First-principles data

molybdenum dihydride (MoH₂) in Fm3̄m; r²SCAN; calculated band gap 0.0 eV
Cs₂LiLuI₆ in Fm3̄m; HSE06; calculated band gap 4.3 eV
HfBeSi in P6₃/mmc; r²SCAN; calculated band gap 0.0 eV
Ba₂BiScO₆ in Fm3̄m; HSE06; calculated band gap 3.5 eV
NaCuTe in P4/nmm; HSE06; calculated band gap 1.7 eV
NaSbSe2 in C2/c; r²SCAN+rVV10; calculated band gap 0.6 eV; vs experiment: NaSbSe2 (Fm-3m): band gap 1.3 eV (298 K, approximate)
AgCu₂TaS₄ in P4̄2m; DD-r²SCANH with spin-orbit coupling; calculated band gap 3.1 eV
TlLaTe₂ in R3̄m; G0W0 with spin-orbit coupling; calculated band gap 1.6 eV
KInO₂ in R3̄m; DD-r²SCANH with spin-orbit coupling; calculated band gap 5.0 eV
potassium hexafluorocobaltate(III) (K₃CoF₆) in Fm3̄m; r²SCAN; calculated band gap 2.7 eV
Ca2BiCl in R-3m; HSE06; calculated band gap 1.0 eV
K₄BeAs₂ in R3̄m; HSE06; calculated band gap 1.6 eV